{"formula": "4H-SiC", "sg": "P63mc", "case": "Ni on Si's site, 4H polytype, hexagonal (h) Si site, charge -2, 2 unpaired electrons, no free-carrier scattering, averaged over directions", "xc": "r²SCAN + T-matrix and Boltzmann transport", "remark": "this method missed its lab check on dopants that give free carriers; the defect's scattering is probably a little low; leaves out scattering by the defect's spin or reorientation", "phonon thermal conductivity at 300 K and a defect density of 1 × 10¹⁷ cm⁻³ [W/mK]": 426, "lattice thermal conductivity at 300 K for a defect concentration of 1 × 10¹⁸ cm⁻³ [W/mK]": 406, "300 K lattice thermal conductivity at a defect density of 1E19 cm-3 [W/mK]": 320, "lattice thermal conductivity at 300 K for a defect concentration of 1 × 10²⁰ cm⁻³ [W/mK]": 175}